First-principles data

formula	symmetry	system	method	remark	result
W(110) (clean surface)	-	reaction MoO2Cl2 → MoO2Cl* + Cl* at a full inhibitor layer of bis(dimethylamino)dimethylsilane (bound by SiMe2(NMe2)2 → SiC4H12N* + C2H6N*; 1.3 per nm²), simulation cell cross-section 1.48 nm²	r2SCAN+rVV10	not checked against measurements; other bonds change too	energy change of reaction from isolated reactants to adsorbed products -4.53 eV
gaseous GaCl(OMe)	-	name: chloro(methoxo)gallium	ωB97X-D3(BJ)	-	Hirshfeld partial charge on gallium 0.45 e; Hirshfeld partial charge on chlorine -0.22 e; charge on the MeO ligand from Hirshfeld population analysis -0.22 e; Hirshfeld spin density on Ga 0.69; Hirshfeld spin density on Cl 0.14; Hirshfeld spin population on the methoxy ligand 0.16
H atom elimination from SiH(OH) upon gas-phase electron capture to leave the Si(OH)⁻ anion	-	-	PBE0-D3(BJ)//ωB97X-D3(BJ)	not checked against measurements	thermodynamic threshold energy at 0 K 2.47 eV
bond scission of adsorbed CH2NH2 that gives CH2* and NH2* on the Si-terminated (111) surface of CoSi2	-	-	RPBE//rev-vdW-DF2	-	reaction barrier measured from the adsorbed reactant 0.63 eV
NCH2CH2N on Al/Ni-terminated NiAl(110)	-	-	r2SCAN+rVV10//rev-vdW-DF2	the same calculation in rev-vdW-DF2 missed its lab check	formation energy taking NH3(g), CH4(g) and H2(g) as reference states 2.13 eV
S at the Σ11 (332)[1-10] STGB of Cu (fcc)	-	interstitial occupancy, solute areal density of 3.34×10¹⁴ cm⁻²	r2SCAN	-	shortest S-Cu contact 2.30 angstrom; minimum S-S internuclear distance 2.53 angstrom; Bader charge of the S solute -0.64 e; increase in normal expansion over the pure, solute-free grain boundary 0.38 angstrom
gaseous Mo(OMe)3	-	name: trimethoxomolybdenum	PBE0-D3(BJ)//ωB97X-D3(BJ)	not checked against measurements	vertical ionization energy 7.67 eV; vertical electron affinity EA_v 0.19 eV; EA_adiab 0.28 eV; first VDE of the corresponding monoanion 0.36 eV
[Bi(SO4)(H2O)6]⁺(aq)	-	capped trigonal prismatic, singlet, ligand bound by 1 sulfuryl O; ligand, in any protonation state: sulfate	ωB97M-V/SMD//B3LYP-D4 with no outer waters	-	HOMO level -10.192 eV; LUMO energy level (E_LUMO, potentially a diffuse state) 0.485 eV; solvation energy ΔE_solv in implicit solvent -610.5 kJ mol⁻¹; molecular dipole moment referenced to the center of mass 28.55 D
aqueous [ScF4(H2O)2]⁻	-	octahedral, singlet	B3LYP-D4/C-PCM with no outer waters	-	minimum bond length r_min(Sc–F) 1.960 angstrom; greatest distance from Sc to a bonded F atom 1.986 angstrom; Sc–O distance to the aqua ligand 2.316 angstrom
non-crystalline In–Ga–Zn oxide with [In]:[Ga]:[Zn] = 5:1:3	-	O atom (bonded to 3 In and 1 Zn; 3.09 Å from the defect) at an O vacancy holding two H (charge 0; as two H on metals; the missing O was bonded to 3 In and 1 Zn; nearest metals In at 2.0 Å, In at 2.5 Å, Zn at 2.5 Å, In at 2.7 Å and In at 2.8 Å)	r2SCAN	not checked against measurements; a learned potential made the glass; includes a lasting rearrangement of the glass; with the core hole its sign may differ	initial-state O 1s core-level shift (CLS) from the mean O binding energy in the defect-free film 0.23 eV; initial-state ΔBE(O 1s) vs. the same atom without the defect 0.05 eV
orthorhombic (oIII, Pca2_1) HfO2 with 1.56% of its oxygen sites left vacant without charge compensation	-	(001) film under +2% biaxial epitaxial strain, Hf32O63 cell	r2SCAN+rVV10	-	Hf effective coordination number 6.6; mean interatomic distance from Hf to its bonded neighbors 2.143 angstrom; O effective coordination number 3.4; mean interatomic distance from O to its bonded neighbors 2.143 angstrom
Mo(110) (clean surface)	-	Mo(CO)6 adsorbed on a full inhibitor layer of bis(dimethylamino)dimethylsilane (bound by SiMe2(NMe2)2 → SiC6H17N2* + ½ H2; 2.0 per nm²), surface cell area 1.54 nm², p = 10 Pa	transition-state theory on r2SCAN+rVV10	not checked against measurements; with estimated vibrations	log10 θ_mol,eq (fractional, non-reactive) at 250 °C -8.4
trigonal Nb2N	P-31m	Al diffusing by the vacancy mechanism, replacing niobium, with a niobium-site vacancy as its partner	r2SCAN	this method missed its lab check	activation energy for diffusion with a frozen-in vacancy concentration 2.96 eV
Zr(NMe2)4 adsorbed on amorphous Al2O3 with 7.2 OH per nm²	-	0.45 intact molecules per nm²	r2SCAN+rVV10	one small patch, and a learned potential made the glass; the surface is metastable, as it has a lower form; at best metastable, as a reacted form is lower in r2SCAN+rVV10	substrate deformation energy E_def,sub 1.02 eV; adsorbate deformation energy 1.24 eV; E_int between the deformed adsorbate and surface -4.38 eV; nonlocal correlation contribution to the adsorption energy (dispersion) -0.82 eV
nitrogen impurity at the (11-22)[1-100] symmetric tilt boundary in hexagonal close-packed ruthenium	-	solute in its most stable interstitial site, area per solute 0.95 nm²	r2SCAN	this method missed its lab check	segregation energy relative to an interstitial site in bulk Ru (negative = favorable segregation) -0.66 eV
non-crystalline In–Ga–Zn oxide with [In]:[Ga]:[Zn] = 2:1:2	-	Zn atom (neighbours O at 1.90, 1.97, 2.03 and 2.07 Å; nearest metal In at 3.02 Å), defect-free, melt-quenched sample 4	r2SCAN ΔSCF	not checked against measurements; a learned potential made the glass	XPS chemical shift ΔEb of the Zn 2p level relative to its mean in the defect-free film 0.03 eV
amorphous In-Zn oxide (In:Zn = 1:3)	-	In atom (neighbours O at 2.08, 2.13 and 2.13 Å; nearest metal Zn at 2.78 Å; 2.13 Å from the defect) with the most spin in its sphere at an O vacancy holding one H (charge 0; as H on metal; the missing O was bonded to 2 In and 2 Zn; nearest metals Zn at 2.0 Å, In at 2.1 Å, In at 2.4 Å, Zn at 3.0 Å and Zn at 3.1 Å)	LAK on r2SCAN geometries	not checked against measurements; a learned potential made the glass; the isotropic part lacks core polarization; this form is never the stable one in HSE06	¹¹⁵In isotropic hyperfine coupling constant 4713 MHz; principal value of A(¹¹⁵In) with the smallest magnitude 4604 MHz; principal value of A(¹¹⁵In) with the second-largest magnitude 4611 MHz; ¹¹⁵In hyperfine interaction along the principal axis of strongest coupling 4924 MHz
orthorhombic ordered Hf0.5Zr0.5O2	Cmmm	La_Zr	r2SCAN	-	nearest-neighbour distance dNN of La (neighbour: O), charge 0 2.27 angstrom; distance of the La atom from the lattice site, charge 0 0.35 angstrom
polar orthorhombic HfO2 with Ti substituting for 6.25% of the cations	-	(111) film, +3% biaxial strain, Hf30Ti2O64 SQS cell, homogeneous polarization switching via the tetragonal phase	r2SCAN+rVV10	-	transition-state cell volume normalised by the number of cation sites 33.75 Å³; calculated band-gap energy (at the transition state) 3.49 eV
tetragonal (P42/nmc) ZrO2 with Y on 6.25% of the cation sites, Ce on 3.12% of the cation sites and compensating vacancies on 1.56% of the O sites	-	stress-free, one quasi-random Zr29Y2CeO63 cell	PBEsol	the same calculation in r2SCAN+rVV10 missed its lab check	energy difference from the polar Pca2_1 phase, E − E(Pca2_1) -5.5 meV per formula unit
Sr + Nb system (two neutral atoms in free space)	-	lowest unrestricted SCF solution located	scalar-relativistic r2SCAN	-	total spin squared ⟨S²⟩ at an interatomic distance of 0.3 Å 0.75; total spin squared ⟨S²⟩ at an interatomic distance of 0.35 Å 0.75; total spin squared ⟨S²⟩ at an interatomic distance of 0.4 Å 0.75; total spin squared ⟨S²⟩ at an interatomic distance of 0.45 Å 0.76; total spin squared ⟨S²⟩ at an interatomic distance of 0.5 Å 0.76; total spin squared ⟨S²⟩ at an interatomic distance of 0.6 Å 0.76
Cu vacancy on Al-terminated θ-CuAl2(001)	-	most stable termination, unreconstructed	r2SCAN	this method missed its lab check on pure metals' adatoms; its lowest form is Al vacancy plus Al on Cu's site	migration activation energy 0.74 eV; effective diffusion barrier, formation energy plus migration barrier, stoichiometric crystal at 300 °C 1.60 eV; saddle-point energy relative to the unreconstructed defect 0.67 eV
interstitial O in amorphous Ga-Zn oxide (Ga:Zn = 2:1)	-	at a site where it rests at charge 0 as a peroxide ion, with O bonded to Ga at 1.89 Å, Ga at 2.00 Å, Zn at 2.45 Å, and O bonded to Zn at 1.97 Å, Ga at 2.07 Å	HSE06 (relaxed in HSE06)	a learned potential made the glass; not checked against measurements, and a related check on crystals missed; the RPA puts such levels lower in energy; one site in one model	Ec − ε(0/-2) 1.45 eV
O vacancy with 2 added H atoms near the amorphous Al2O3/amorphous SiO2 interface	-	depth in a-Al2O3 = 0.6 Å, relative to interface 1	HSE06	one site in one model; includes a wider rearrangement of the stack; not checked against measurements	energy gained by binding 2 separate interstitial H atoms from 3.6 Å into a-SiO2 (positive if bound), EF at the middle of the a-Al2O3 band gap 1.30 eV
wurtzite ZnO with Cd on 33.3% of the cation sites	-	stress-free, one quasi-random Zn32Cd16O48 cell	HSE06	not checked against measurements	electromechanical coupling factor kt² 9.3 %
orthorhombic ScSi	Cmcm	single Sc self-diffusion hop by the vacancy mechanism, jump vector (-0.5, -0.22, -0.5) in fractional coordinates, jump length 3.49 Å	r2SCAN + a wind-force scattering model	this method missed its lab check; its sign is often wrong in transition metals	electromigration wind-force coefficient K, Z*_wind × ρ, with j parallel to the jump vector (negative = force in the direction of electron flow) -197 micro-ohm cm; electron-wind parameter K (Z*w ρ) for I ∥ a, counted negative when the wind drives the atom along the electron flow -314 micro-ohm cm; wind-force coefficient for electromigration, K = ρZ*_wind, with j ∥ b (negative = force in the direction of electron flow) -205 micro-ohm cm; electron-wind coefficient K = Z*_wind ρ for current along c (negative for a push along the electron flow) -46 micro-ohm cm
a-Ta2O5 with a surface OH coverage of 4.7 per nm²	-	H2O adsorbed on a full inhibitor layer of trimethoxy(propyl)silane (bound by Si(nPr)(OMe)3 + H* → SiC5H13O2* + CH4O; 1.6 per nm²), simulation cell cross-section 1.27 nm²	HSE06-D3(BJ)//r2SCAN+rVV10	r2SCAN+rVV10 missed its lab check on layers' densities and losses; one patch of a glass that a learned potential made; the slab has a lower form	adsorption energy for molecular (undissociated) adsorption, negative if favorable -0.52 eV
the gas-phase dissociative ionization e⁻ + BCl2Br → BClBr⁺ + Cl + 2 e⁻	-	-	r2SCAN-D4//ωB97X-D3(BJ)	not checked against measurements	thermodynamic threshold energy at 0 K 12.27 eV
O3 adsorbed on single-layer WSe2 without a substrate	-	0.66 intact molecules per nm²	r2SCAN+rVV10	not checked against measurements; the gap nearly closes, so it's sensitive to the cell and method	adsorbate binding energy Eb (more negative = stronger binding) -0.34 eV
InGaZnO4 (amorphous, quench rate = 3 K/ps)	-	12 O atoms (those within 4 Å of the defect) at interstitial H (charge -1; as H on metal; nearest metals In at 1.9 Å, In at 2.0 Å, Ga at 2.7 Å, Ga at 2.8 Å and Zn at 3.0 Å)	r2SCAN	not checked against measurements; a learned potential made the glass; usually not the lowest form at this charge; without the cell's charged background, about 0.2 eV higher per unit of positive charge	mean initial-state chemical shift in O 1s binding energy with respect to the same sites in the defect-free host -0.15 eV
the aqueous cleavage of the Si-O bond of Si(CH3)3-OSiH3 (a cluster model of a low-k organosilicate) by water (helped by NH4⁺)	-	3 further explicit waters, etchant at 1 mol/L, direct path with no adduct	r2SCAN-D4/SMD//B3LYP-D4	this method missed its lab check; the change with temperature is unreliable	decadic logarithm of the Eyring–Polanyi rate per bond in s⁻¹ at 80 °C with etchant at 1 mol dm⁻³ -6.1
a-HfO2 with a surface OH coverage of 6.7 per nm²	-	tetrakis(dimethylamido)hafnium adsorbed on a full inhibitor layer of bis(dimethylamino)dimethylsilane (bound by SiMe2(NMe2)2 + H* → SiC4H12N* + C2H7N; 1.7 per nm²), simulation cell cross-section 1.19 nm²	HSE06-D3(BJ)//r2SCAN+rVV10	not checked against measurements; one patch of a glass that a learned potential made	adsorption energy for molecular (undissociated) adsorption, negative if favorable -1.03 eV